Calculations on BH<sub>2</sub>* on (CH<sub>3</sub>)<sub>3</sub>CN-precovered Mo(321), 3.0 (CH<sub>3</sub>)<sub>3</sub>CN nm⁻² (supercell area of 1.67 nm²) with rev-vdW-DF2 (remark: the layer rearranges into a lower form than its reference; the search may have missed a lower arrangement of the layer) yield a shortest B–Mo bond length between adsorbate and surface of 2.29 Å, a shortest H–Mo bond length between adsorbate and surface of 1.93 Å and a longest boron-hydrogen bond length in the adsorbate of 1.31 Å.